GGA-PBEsol gives the (11-20) surface of MgZn3Se3Te in R3m, No. 160 (film thickness 4.1 Å) an ionization potential (IP) of 5.8 eV.

HSE06 hybrid DFT predicts that a 2D sheet of ordered SnS1.5Te0.5 has an ionization potential (IP) of 6.5 eV.

GGA-PBEsol predicts that the (001) surface of beryllium diphosphide in P2_1/c, No. 14 (film thickness 10.3 Å) has an ionization potential (IP) of 5.3 eV.

TASK predicts that a 2D sheet of Bi4Sb2Se4Te5 in Cm, No. 8 (layer number N = 1) (remark: doubtful) has an ionization potential (IP) of 5.4 eV.